1. cubic MnRhPdZn (space group #216): DFT (r2SCAN) Mn 3d partial density of states at the Fermi level per eV per Mn atom 0.21, Rh 4d partial density of states at the Fermi level per eV per Rh atom 0.33, Pd 4d partial density of states at the Fermi level per eV per Pd atom 0.11, Zn 3d partial density of states at the Fermi level per eV per Zn atom 0.008
2. cubic LaMg<sub>16</sub>Al<sub>12</sub> (space group #217): DFT (r2SCAN) optical reflectivity R at 450 nm 80 %, optical reflectivity R at 550 nm 79 %, optical reflectivity R at 633 nm 80 %, optical reflectivity R at 650 nm 80 %